First-principles data

When W2Mo2SSe7 (Pm) (+3% biaxial strain in the (001) plane) is calculated with r2SCAN+D3(BJ), the direction-averaged hole mass mh (harmonic mean) is 0.725 m₀, the strain energy per atom is 25.42 meV per atom and the avg. in-plane stress (+ = tension) is 6.538 GPa.

When Suzuki phase Na₆CdCl₈ is calculated with LDA (remark: doubtful), the direction-averaged hole mass mh (harmonic mean) is 2.142 m₀.

When SnO2 (C2/c) is calculated with GGA-PBE (remark: doubtful), the direction-averaged hole mass mh (harmonic mean) is 1.535 m₀.

We ran GGA-PBE on titanium(IV) oxide (TiO₂) (P3₂21) (+2.4% biaxial strain in the (0001) plane, other dimensions held) (remark: doubtful) and found that its direction-averaged hole mass mh (harmonic mean) is 1.723 m₀ and its strain energy per atom is 11.41 meV per atom. Experiment gives unstrained TiO2 (anatase, I41/amd) a hole mass of 0.8 m_e.